Computed values

a-InGaZnO₄ obtained at a quenching rate of 270 K ps⁻¹, O atom (neighbours Ga at 1.78 Å (which has 4 O), Ga at 1.95 Å (5 O), Ga at 1.96 Å (5 O)), sample 7, generated by quenching, no defect introduced; LAK ΔSCF on r2SCAN geometries (remark: not checked against measurements; a learned potential made the glass); XPS chemical shift ΔE_b of the O 1s level relative to its mean in the defect-free film -0.11 eV
zinc telluride, interstitial W (Wᵢ); HSE06 (remark: a lower state may be missing; this method missed its lab check on levels); emission FWHM at 300 K for electron capture in charge state +2 0.22 eV
dissociative electron attachment to gas-phase GeCl₂(CO) yielding GeCl(CO)⁻ + Cl; r2SCAN-D4//ωB97X-D3(BJ) (remark: not checked against measurements); E_th (thermochemical, 0 K) 1.95 eV
gaseous SnF3I, name: trifluoroiodotin; ωB97X-D3(BJ); Hirshfeld atomic charge of Sn 0.76 e; Hirshfeld partial charge on each fluorine atom -0.27 e; Hirshfeld atomic charge of I 0.04 e
gallium monoarsenide, Ga-site P (P_Ga), [defect] = 1×10²⁰ cm⁻³, q = +2, ignoring scattering from mobile carriers; PBEsol (partly with r2SCAN force constants) + T-matrix and Boltzmann transport (remark: the same calculation in r2SCAN missed its lab check on dopants that give free carriers; the defect's scattering is probably a little low); loss of lattice thermal conductivity (LTC) at 300 K 21 %; excess thermal resistivity at 300 K 7.6 m K/kW
ZrO₂ in the polar orthorhombic phase (space group Pca2_1, No. 29) with uncompensated V_O on 3.12% of O sites, (111)-oriented film, 0% biaxial strain, Zr₃₂O₆₂ supercell; r2SCAN+rVV10; V per cation 33.75 Å³; average polar anion displacement relative to the fluorite structure 0.308 angstrom; average biaxial film stress σ_f (compressive negative) -0.2 GPa
initially bare Ge(100), with buckled dimers (p(2×2)), after adsorbing 1.6 HBr per nm², removal of one surface atom as GeBr(g), 1.28 nm² cell; r2SCAN+rVV10 (remark: not checked against measurements; an upper bound); E_rem, lowest value among the sites found, any ligands sourced from the surface 4.62 eV
alpha-quartz silicon(IV) oxide, complex of Si-site C and Si-site Al (C_Si–Al_Si), charge +1, spin 1, about C1 symmetry, nucleus: C with 3 O at 1.25 to 1.29 Å, part of the defect, 2.52 Å from the atom with the most spin; HSE06; ¹³C hyperfine tensor eigenvalue with the smallest absolute value -0.43 MHz; ¹³C hyperfine tensor eigenvalue with the second-largest absolute value 0.74 MHz; ¹³C hyperfine principal value A_zz (largest in magnitude) -0.81 MHz; core contribution to A_iso(¹³C) 0.03 MHz
gaseous NbCl4(NHMe), name: tetrachloro(methylamido)niobium; ωB97M-V//ωB97X-D3(BJ); Nb 4d character of the excess-electron orbital in the relaxed anion 73 %; Cl 3p character of the excess-electron orbital in the relaxed anion 18 %; fraction of the relaxed anion's excess-electron orbital outside the occupied free-atom shells 6 %; √⟨r²⟩ of the excess-electron orbital at the anion's equilibrium structure 1.6 angstrom
one Mo atom on free-standing pristine monolayer 1H-WSe₂, at 2% biaxial tension; HSE06+rVV10 on r2SCAN+rVV10 geometries (remark: the same calculation in r2SCAN+rVV10 missed its lab check); adsorption energy at the most stable site, relative to the isolated atom (positive = bound) 2.58 eV
CH₃F(a) → CH₃(a) + F(a) on the W(110) facet; r2SCAN+rVV10//rev-vdW-DF2 (remark: the same calculation in rev-vdW-DF2 missed its lab check); reaction barrier measured from the adsorbed reactant 0.81 eV; TS energy vs. gas-phase reactant 0.35 eV
cubic elemental silicon (Fd3̄m), Si vacancy at the 90° Shockley partial dislocation, Burgers vector 1/6⟨112⟩, line along ⟨110⟩, glide plane (111), core structure: glide set, with the double-period reconstruction, one defect per 15.4 Å of line; r2SCAN (remark: this method missed its lab check); dislocation binding energy of the defect with charge 0, positive if attractive 2.02 eV
BH⁻ + AsH₃ channel of dissociative attachment to BH(AsH₃) in the gas phase; PBE0-D3(BJ)//ωB97X-D3(BJ) (remark: not checked against measurements; a ground state's spin is unsure; a species has a lower, rearranged form; the neutral has a lower form); E_th (thermochemical, 0 K) 0.45 eV
solid Rh(C8H12)(C9H7) (C8H12 has SMILES CC1=C(C)C(C)=C1C, C9H7 has SMILES c1cc[c-]2cccc2c1), molecular crystal, space group P21, 2 formula units per primitive cell, hypothetical packing copied from the Co analogue; rev-vdW-DF2; ⟨Rh–C⟩ 2.189 angstrom; shortest intermolecular C···H distance 2.63 angstrom; shortest H···H contact between neighboring molecules 2.32 angstrom; shortest C···C contact between neighboring molecules 3.56 angstrom
a-InZnO (In:Zn = 5:1), O atom (bonded to 3 In; 2.73 Å from the defect) at an O vacancy holding one H (charge +1; as H on metal; the missing O was bonded to 3 In; nearest metals In at 2.1 Å, In at 2.3 Å, In at 2.5 Å, In at 3.1 Å and In at 3.2 Å); LAK on r2SCAN geometries (remark: such values missed their lab check; a learned potential made the glass); C_Q(¹⁷O) 3.63 MHz
fcc Cu(111) / Lu-terminated C15 Al2Lu(111) junction, bottom layer named first, 13:3 surface-cell coincidence, residual strain ≤ 1.7%, close-packed rows at 16° to those of the preceding crystal; PBEsol + Landauer transport (remark: the same calculation in r2SCAN missed its lab check on sharp joins of pure metals; an idealized interface); AR 1.32 fΩ m²; mean probability of electron backscattering into the lower Cu for incidence from that side 66.6 %; R̄ for electrons incident from the upper Al₂Lu 31.1 %; Landauer conductance per unit cross-sectional area 0.3701 ×10¹⁵ S/m²
the gas-phase insertion MoCl5 + SiF2 → Mo(SiClF2)Cl4; CCSD(T)//ωB97X-D3(BJ) (remark: the same calculation in ωB97M-V missed its lab check on transition metals' reaction enthalpies); H(products) − H(reactants) at 298 K -181.8 kJ/mol
second intermediate in the aqueous cleavage of the Ge-Si bond of Ge(SiH3)(OH)2-SiH3 (a cluster model of SiGe) by HF with H3O⁺, 3 further explicit waters, etchant at 1 mol/L, its parts already together, associative path; at this point: with the bond broken and a new group on the center; ωB97M-V/SMD//B3LYP-D4; Wiberg bond index of the Ge–Si bond to the leaving group 0.04; IAO net charge q(Ge) of the central atom 1.35 e; leaving-silicon IAO charge -0.24 e; Wiberg bond order of the new Ge–F bond 0.63
an adlayer of NH3 on Mo/Si-terminated tetragonal MoSi2(110), 1.25 nm² cell; r2SCAN+rVV10//rev-vdW-DF2 (remark: not checked against measurements); mean adsorption energy per adsorbate at 0.8 per nm² (negative values mean binding) -1.26 eV; mean adsorption energy per adsorbate at 3.2 per nm² (negative values mean binding) -1.09 eV
anatase TiO₂:Zr (4 Zr_Ti per 8 f.u.), SG P21, 1 SQS cell, unstressed; PBEsol (remark: not checked against measurements); lowest zone-center optical phonon frequency of the 24-atom cell without LO-TO splitting 42 cm-1; maximum zone-center optical frequency ω_max for the 24-atom cell excluding LO-TO splitting 824 cm-1
C₂H₄* → 2 CH₂* on Al-terminated RuAl(100); rev-vdW-DF2; carbon–carbon distance in the transition structure (bond being broken) 2.58 angstrom; magnitude of the imaginary vibrational wavenumber at the saddle point, slab kept rigid 360 cm-1; net Bader charge of the adsorbate at the transition state -1.89 e; zero-point energy correction to the forward activation energy -0.14 eV
amorphous Ga-Zn oxide (Ga:Zn = 2:1), Zn atom (neighbours O at 1.93, 1.93, 1.95 and 2.15 Å; nearest metal Zn at 3.02 Å), defect-free, quenched sample 2; LAK ΔSCF on r2SCAN geometries (remark: not checked against measurements; a learned potential made the glass); XPS chemical shift ΔE_b of the Zn 2p level relative to its mean in the defect-free film -0.18 eV
Si–H bond-breaking reaction of Si(OH)₂F-H with HF in water, with 3 extra explicit water molecules and 1 M etchant, via an associative route; r2SCAN-D4/SMD//B3LYP-D4 (remark: this method missed its lab check); reactant-complex free energy at 25 °C, referenced to the free reactants 10.3 kJ/mol; first transition-state Gibbs energy referenced to infinitely separated reactants (silicon–fluorine bond formation and 2 hydrogen transfers, 25 °C) 26.1 kJ/mol; free energy ΔG of the reaction intermediate referenced to infinitely separated reactants (adduct, 25 °C) 13.5 kJ/mol; free energy of the Si–H cleavage/H-transfer transition state TS2 at 25 °C relative to the reactants at infinite separation 50.1 kJ/mol; Gibbs free energy of the product complex relative to the separated reactants at 25 °C -87.6 kJ/mol
the reaction cyclo[CCHCHCHCH]* → cyclo[CCCHCHCH]* + H* on Si-terminated NbSi2(10-12); rev-vdW-DF2 (remark: this method missed its lab check; the surface itself rearranges); reaction barrier measured from the adsorbed reactant 1.01 eV
amorphous Al₂O₃ surface with an OH density of 7.2 nm⁻², reaction Ru(tmm)(CO)3 → Ru(tmm)(CO)2* + CO (Ru(tmm)(CO)3 = tricarbonyl(trimethylenemethane)ruthenium) at a full inhibitor layer of (dimethylamino)trimethylsilane (bound by SiMe3(NMe2) + H* → SiC3H9* + C2H7N; 2.7 per nm²), 1.11 nm² surface unit cell, gas-phase pressure of 10 Pa; transition-state theory on ωB97M-V//r2SCAN+rVV10 (remark: not checked against measurements; a higher saddle may lie on the way; from a constrained structure, not a true saddle; one patch of a glass that a learned potential made; the slab has a lower form; with estimated vibrations); Arrhenius activation energy for reaction from the adsorbed state (250 °C) 2.81 eV; log k (base 10, k in s⁻¹) for the surface reaction from the adsorbed state at 250 °C -13.7; log10 of the reaction probability per surface collision at 250 °C -25.5
substitutional fluorine impurity (F_O) in an amorphous oxide of In and Ga in the atomic ratio 1:2, O site originally coordinated by Ga (1.84 Å) and two In (2.11 and 2.19 Å); HISS (remark: a learned potential made the glass; not checked against measurements; one site in one model); (+1/−1) charge transition level below the CBM 0.07 eV
a vacancy of N at the 180° domain wall on (21-30) in wurtzite AlN, an IDB* with a kink every 2½ cells, whose step moves those kinks, at +2% biaxial strain across the polar axis, charge +1, one defect per 82 Å² of wall; HSE06 on r2SCAN+rVV10 geometries (remark: not checked against measurements; uncorrected for its images' field, which can attract the wall); energy barrier for the domain wall to step through the defect in the easier direction 0.502 eV; domain-wall step barrier through the defect, harder direction 0.503 eV; ΔE_barrier for the DW to pass the defect, overall, easier direction 1.002 eV; overall activation energy for the domain wall to cross the defect, harder direction 1.035 eV
gas-phase electron–NFBr collision process yielding the NF⁺ fragment ion, a neutral Br atom and 2 free electrons; r2SCAN-D4//ωB97X-D3(BJ) (remark: not checked against measurements); E_th (thermochemical, 0 K) 14.08 eV
amorphous Si3N4 with 4.3 NH2 and 4.3 NH per nm², reaction N-H* + Hf(OiPr)4 → N-Hf(OiPr)3* + iPrOH (Hf(OiPr)4 = tetraisopropoxohafnium) at a full inhibitor layer of acetic acid (bound by AcOH + NH2* → C2H3O2* + NH3; 4.3 per nm²), less one molecule per cell,, 1.16 nm² cell; rev-vdW-DF2//r2SCAN+rVV10 (remark: not checked against measurements; its edge-sharing tetrahedra may be unusually reactive; one patch of a glass that a learned potential made; the slab has a lower form); E_TS relative to the separated reactants 0.06 eV; ΔE_TS, inhibited minus uninhibited surface, each at its best site 0.93 eV; adsorbed-product state energy with respect to the isolated reactants -0.24 eV; reaction energy from the separated reactants to the separated products -0.25 eV
S adatom on a freestanding 1T-phase HfS₂ monolayer; HSE06 (remark: one charge is never the lowest in HSE06 (negative U); such values missed their lab check); (0/−1) charge transition level above the VBM 2.69 eV; (0/−1) charge transition level below the CBM -0.51 eV; charge-state transition energy E(0/-1) on the absolute vacuum scale -4.37 eV
gaseous Nb(OH)4⁻, singlet, anion of: tetrahydroxoniobium; ωB97M-V//ωB97X-D3(BJ); singlet–triplet splitting ΔE_ST (triplet minus singlet, no ZPE) 0.29 eV
adsorbed CH₃CC on Co/Si-terminated CoSi(100); r2SCAN+rVV10//rev-vdW-DF2 (remark: the same calculation in rev-vdW-DF2 missed its lab check; the slab's lower magnetic state isn't used); E_form using CH₄ gas and H₂ gas as references 3.84 eV